First-principles data

HISS gives the (100) face of ScAl2Si [I-4m2] (3.9 Å film) (remark: doubtful: it includes the strain energy of another functional's geometry) a surface energy per unit area of 1.31 J m-2.

PET-MAD-S 1.6 (machine-learned potential) predicts that the (010) surface of In2PSb [Ima2] (11.0 Å film) has a surface energy per unit area of 0.48 J m-2.

WC predicts that the (110) surface of SrScCuTe3 [Cmcm] (12.1 Å film) (remark: doubtful: it includes the strain energy of another functional's geometry) has a surface energy per unit area of 0.62 J m-2.

SevenNet-l3i5 (machine-learned potential) gives the (001) face of SrMgSn [Pnma] (13.1 Å film) a surface energy per unit area of 0.51 J m-2.

DFT (PBEsol) gives the (010) face of SiGeO4 [Cmmm] (12.3 Å film) a surface energy per unit area of 1.12 J m-2.

r2SCAN meta-GGA gives the (110) surface of MgPtPdAl [F-43m] (8.7 Å film) a surface energy per unit area of 1.23 J m-2.

PET-OMat-S (machine-learned potential) gives the (101) face of TiTa4Nb5 [P4/mmm] (9.6 Å film) a surface energy per unit area of 2.23 J m-2.

HSE06 hybrid DFT predicts that the (100) face of YPd2Si2 [I4/mmm] (12.3 Å film) (remark: doubtful: it includes the strain energy of another functional's geometry) has a surface energy per unit area of 1.71 J m-2.